At the r2SCAN, with independent particles level, YScO2 [R-3m] shows a film extinction coefficient at 193 nm of 0.73, an optical constant n of the film at a wavelength of 193 nm of 1.91 and a thickness for OD 3 at 193 nm of 146 nm. At the r2SCAN+rVV10, with independent particles level, Tm2RuSn2 [C2/m, #12] shows a film extinction coefficient at 193 nm of 2.15 and an optical constant n of the film at a wavelength of 193 nm of 1.67. According to r2SCAN, with independent particles, Ru3Si [Fm-3m, #225] has a film extinction coefficient at 193 nm of 2.17 and an optical constant n of the film at a wavelength of 193 nm of 1.57. At the r2SCAN with the gap of HSE06, with independent particles level, Sr2SnO4 [Pbam] shows a film extinction coefficient at 193 nm of 0.32 and an optical constant n of the film at a wavelength of 193 nm of 2.22. According to r2SCAN with the gap of HSE06, with independent particles, Cd2SnO4 [Pbam] has a film extinction coefficient at 193 nm of 0.50 and an optical constant n of the film at a wavelength of 193 nm of 2.18. At the r2SCAN+U with the gap of HSE06, with independent particles level, SmCrO3 [Pnma] shows a film extinction coefficient at 193 nm of 0.62 and an optical constant n of the film at a wavelength of 193 nm of 2.64. At the r2SCAN, with independent particles level, Li2Ag5Ga [Pbam, #55] shows a film extinction coefficient at 193 nm of 1.28 and an optical constant n of the film at a wavelength of 193 nm of 0.95. At the r2SCAN+rVV10 with the gap of HSE06, with independent particles level, Cs2Th2S5 [Cmce, #64] shows a film extinction coefficient at 193 nm of 1.34 and an optical constant n of the film at a wavelength of 193 nm of 2.27. According to r2SCAN with the gap of HSE06, with independent particles, La3Ga3Al2SnO14 [P321, #150] has a film extinction coefficient at 193 nm of 0.19 and an optical constant n of the film at a wavelength of 193 nm of 2.35. At the r2SCAN, with independent particles level, Sr2Mn2CuAs2O2 [I-4m2, #119] shows a film extinction coefficient at 193 nm of 1.51, an optical constant n of the film at a wavelength of 193 nm of 1.70 and a thickness for OD 3 at 193 nm of 71 nm. At the r2SCAN with the gap of HSE06, with independent particles level, HfOS [P213] shows a film extinction coefficient at 193 nm of 1.80 and an optical constant n of the film at a wavelength of 193 nm of 3.02. According to r2SCAN+U with the gap of HSE06, with independent particles, V4O7F5 [P1, #1] has a film extinction coefficient at 193 nm of 1.33 and an optical constant n of the film at a wavelength of 193 nm of 1.80. At the r2SCAN with the gap of HSE06, with independent particles level, GdTiO3 [Pnma, #62] shows a film extinction coefficient at 193 nm of 0.28 and an optical constant n of the film at a wavelength of 193 nm of 2.68. According to r2SCAN with the gap of HSE06, with independent particles, rock-salt tin(II) telluride has a film extinction coefficient at 193 nm of 1.56 and an optical constant n of the film at a wavelength of 193 nm of 1.46. At the r2SCAN, with independent particles level, cubic silicon diphosphide shows a film extinction coefficient at 193 nm of 3.41 and an optical constant n of the film at a wavelength of 193 nm of 1.45. According to r2SCAN+rVV10, with independent particles, HgGeSe [P21/m, #11] has a film extinction coefficient at 193 nm of 1.88 and an optical constant n of the film at a wavelength of 193 nm of 0.93. At the r2SCAN, with independent particles level, Co6Si2B [P-62m, #189] shows a film extinction coefficient at 193 nm of 2.02 and an optical constant n of the film at a wavelength of 193 nm of 2.29. At the r2SCAN, with independent particles level, La2CuAu2 [Immm, #71] shows a film extinction coefficient at 193 nm of 1.99 and an optical constant n of the film at a wavelength of 193 nm of 1.49. According to r2SCAN, with independent particles, Zr3NiH [Cmcm] has a film extinction coefficient at 193 nm of 1.80 and an optical constant n of the film at a wavelength of 193 nm of 1.24. According to r2SCAN, with independent particles, Sc5MgZn6 [Immm, #71] has a film extinction coefficient at 193 nm of 2.25, an optical constant n of the film at a wavelength of 193 nm of 1.02 and a thickness for OD 3 at 193 nm of 50 nm. At the r2SCAN, with independent particles level, Heusler Co2MnGa [Fm-3m, #225] shows a film extinction coefficient at 193 nm of 1.78 and an optical constant n of the film at a wavelength of 193 nm of 1.69. According to r2SCAN+U with the gap of HSE06, with independent particles, LiGaGe2O6 [C2/c, #15] has a film extinction coefficient at 193 nm of 0.24 and an optical constant n of the film at a wavelength of 193 nm of 2.09. At the r2SCAN, with independent particles level, IST (In3SbTe2) [Immm, #71] shows a film extinction coefficient at 193 nm of 1.88 and an optical constant n of the film at a wavelength of 193 nm of 1.23. According to r2SCAN with the gap of HSE06, with independent particles, BaSrNi2O6 [P-6m2] has a film extinction coefficient at 193 nm of 1.17, an optical constant n of the film at a wavelength of 193 nm of 1.66 and a thickness for OD 3 at 193 nm of 91 nm.